r²SCAN+rVV10 run on β-Si3N4(0001) with 6.0 NH2 and 6.0 NH per nm², band of the antisymmetric N-H stretch of weakly hydrogen-bonded NH2 bonded to Hf and Si (one mode per cell) at the reacting site after the step N-H* + HfBr4 → N-HfBr3* + HBr, 1.5 nm² cell (remark: not checked against measurements; the product may have lower forms) finished: integrated IR absorption intensity per cell, polarised along the surface normal = 20 km/mol
DFT (r2SCAN) run on Co at a Σ = 5 (001) twist boundary in fcc Ir, 1 solute atom per 0.74 nm² (remark: only its sign was checked against measurements) finished: Rice-Wang change in work of separation per solute atom, solute at its most stable site on either fracture surface (negative if embrittling) = -0.10 eV, ΔW_sep (solute at its lowest-energy fracture-surface site) = -0.02 J/m2
LAK on r²SCAN geometries run on amorphous InGaZnO4 with a low mass density of 5.24 g cm⁻³, In atom (neighbours O at 2.06, 2.07, 2.17, 2.18, 2.32 and 2.42 Å; nearest metal Zn at 2.97 Å; 7.2 Å from the defect) at an O vacancy holding one H (charge 0; as H on metal; the missing O was bonded to 2 Ga and 1 Zn; nearest metals Ga at 1.7 Å, Zn at 2.0 Å, Ga at 2.3 Å, Zn at 3.0 Å and Zn at 3.4 Å) (remark: a learned potential made the glass; it may ionize in a larger cell; this form is never the stable one in HSE06) finished: s-channel spin population in the atom's projector augmented-wave sphere = 0.002 electrons, p-orbital spin population in the atom's PAW sphere = 0.001 electrons, local d spin magnetization in the PAW sphere = 0.000 electrons
RPBE on r²SCAN+rVV10 geometries run on Mo(110)/w-Al0.67Sc0.33N(0001)/Mo(110) capacitor in short circuit, 8 cation planes thick, ordered alloy with zigzag chains of the rarer cation, bcc Mo strained to fit the film, single domain, with Ga in place of all the outermost cations at its top interface (remark: not checked against measurements; an interface reacted; such voltages were far off in lab checks, mostly with the wrong sign) finished: built-in voltage V_bi (top minus bottom electron barrier, D = 0) = 0.10 V